Calculated properties

| Formula | Space group | Functional | Remark | Energy of mixing from RbNa2F3 and RbK2F3 in the Immm structure [meV/atom] |
|---|---|---|---|---|
| monoclinic NaK3Rb2F6 | No. 5 | PBEsol | doubtful: the cell and its end members may not have kept one structure | 12.11 |